Computed values

cubic SrPbAl2O6 (space group No. 225) was studied in MACE-MPA-0 (machine-learned potential), where its K_0 equals 129 GPa.